Computed values

CaCu2Si (R-3m) by HSE12s → calculated band gap 0.0 eV
Ga1 Sb1 Te1 Zn1 (R3m, no. 160) by DFT-r2SCAN → cell volume per atom 29 Å³/atom